Computed values

| formula | space group | case | theory | result |
|---|---|---|---|---|
| pyrochlore Pb₂Os₂O₇ | - | (2 1 1) surface plane | r²SCAN | E_vac − E_VBM 4.52 eV |
| CaPtGa₄ | Cmcm | neutral calcium monovacancy, Ca-rich | r²SCAN | formation enthalpy 2.75 eV |